optB88-vdW//rev-vdW-DF2 gives MoO₂Br₂* → MoOBr₂* + O* on Mo(110) precovered with 10.7 CO/nm² (periodic surface cell of 1.12 square nanometres) (remark: the same calculation in rev-vdW-DF2 missed its lab check on clean surfaces' barriers; the saddle has no imaginary mode on a rigid slab; any barrier to entering the layer is left out; further bonds break past the saddle) an apparent activation energy relative to the gas-phase reactant of -0.55 eV.

optB88-vdW//rev-vdW-DF2 predicts that the reaction Rh(acac)3* → Rh(CH3C(O)CHC(CH2)O)(acac)2* + H* on Rh(211) precovered with 1.1 acac per nm² (1.78 nm² cell, acac: acetylacetonate) (remark: the same calculation in rev-vdW-DF2 missed its lab check on clean surfaces' barriers; the barrier may be too high, as the path starts above the reactants' lowest state; any barrier to entering the layer is left out) has an apparent activation energy relative to the gas-phase reactant of -1.91 eV.

RPBE//rev-vdW-DF2 gives HCHO* → HCO* + H* on Ru(0001) precovered with 2.0 CH₂CHCHCH₂/nm² (periodic surface cell of 1.02 square nanometres) (remark: any barrier to entering the layer is left out) an apparent activation energy relative to the gas-phase reactant of -0.32 eV.

optB88-vdW//rev-vdW-DF2 gives the surface reaction HCOOH* → CHOH* + O* over Ir(111) in the presence of 3.1 adsorbed acac groups per nm² (1.61 nm² cell, acac: acetylacetonate) (remark: the same calculation in rev-vdW-DF2 missed its lab check on clean surfaces' barriers; the layer has a lower arrangement that the search missed; counts from the reactant's rearranged layer; the top may be too high, as its layer is in a higher form than the reactant's; the search may have missed a lower arrangement of the layer) an apparent activation energy relative to the gas-phase reactant of 1.11 eV.